{"compound": "SrZrO3", "space_group": "C2/c", "method": "GGA-PBEsol", "energy of formation [eV/atom]": -3.27, "experiment": "SrZrO3 (Pnma): formation enthalpy -1767.3 kJ/mol (298 K)"}
{"compound": "Al3In4P5Sb2", "space_group": "Cm", "method": "GGA-PBEsol", "energy of formation [eV/atom]": -0.24}